Task: estimate the a photodiode's simulation (drift-diffusion from r2SCAN and HSE06, with an input set by hand) result for CeHf₇O₁₆ in P1 (wavelength: 248, thickness: 2000, diameter: 80, bias: 5, gap: HSE06, bands: semilocal, electron mobility: 1) (remark: with an input set by hand).
Answer: QE (λ = 248 nm) 100 % and saturation photocurrent density 118.5 A/cm²

Task: estimate the a photodiode's simulation (drift-diffusion, with HSE06's gap and AMSET on r2SCAN's bands) result for Na₄SiO₄ in P1̄.
Answer: QE (λ = 248 nm) 0.00 %